DFT results

Task: estimate the harmonic transition-state theory on rev-vdW-DF2 result for the elementary step cyclo[C(CHCH<sub>3</sub>)CHCHCHCHCH]* → cyclo[C(CHCH<sub>2</sub>)CHCHCHCHCH]* + H* on the Mo(321) surface (remark: this method missed its lab check on barriers).
Answer: log10 k<sub>f</sub>(200 °C) in s⁻¹ 10.1, log10 k<sub>f</sub>(300 °C) in s⁻¹ 10.5, log10 k<sub>f</sub>(400 °C) in s⁻¹ 10.9 and log10 of the reverse rate constant in s⁻¹ at 300 °C, per site at unit coverages 5.7

Q: What does harmonic transition-state theory on r2SCAN+rVV10//rev-vdW-DF2 give for the reaction Ru(CH2CHCHCH2)(PhEt)* → Ru(CH2CHCHCH)(PhEt)* + H* on Ru(0001) precovered with 1.3 PhEt per nm² (1.59 nm² cell, PhEt: ethylbenzene) (remark: the same calculation in rev-vdW-DF2 missed its lab check on clean surfaces' barriers; may be too fast, as any rise to the separated fragments isn't counted)?
A: The log10 k<sub>f</sub>(200 °C) in s⁻¹ is 12.3, the log10 k<sub>f</sub>(300 °C) in s⁻¹ is 12.3, the log10 k<sub>f</sub>(400 °C) in s⁻¹ is 12.3 and the log10 of the reactive sticking probability at 300 °C, assuming no blocking by the layer is 0.0.

Q: What does harmonic transition-state theory on rev-vdW-DF2 give for the reaction Ir(C2H4)2(acac)* + H* → Ir(C2H4)2* + Hacac* on Ir(111) (Hacac: acetylacetone (enol), acac: acetylacetonate) (remark: this method missed its lab check on barriers; only an estimate, as no saddle converged)?
A: The log10 of the forward rate constant in s⁻¹ at 200 °C, per site at unit coverages is 10.7, the log10 of the forward rate constant in s⁻¹ at 300 °C, per site at unit coverages is 11.3, the log10 of the forward rate constant in s⁻¹ at 400 °C, per site at unit coverages is 11.7 and the log10 of the reverse rate constant in s⁻¹ at 300 °C, per site at unit coverages is 7.3.

Task: estimate the harmonic transition-state theory on rev-vdW-DF2 result for the reaction cyclo[CCCH2CHCHCCHCH]* + O* → cyclo[CCCHCHCCHCHCH]* + OH* on Rh(111) (remark: this method missed its lab check on barriers).
Answer: log10 of the forward rate constant in s⁻¹ at 200 °C, per site at unit coverages 1.5, log10 of the forward rate constant in s⁻¹ at 300 °C, per site at unit coverages 3.6, log10 of the forward rate constant in s⁻¹ at 400 °C, per site at unit coverages 5.1 and log10 of the reverse rate constant in s⁻¹ at 300 °C, per site at unit coverages 2.6